{"compound": "Be2VN3", "space_group": "P1", "method": "r2SCAN meta-GGA", "density [g/cm³]": 3.55, "energy above competing phases [meV/atom]": 41, "cohesive energy [eV/atom]": 5.51}
{"compound": "Cs2CoO3", "space_group": "Cmcm", "method": "r2SCAN+U", "formation energy [eV per atom]": -1.38}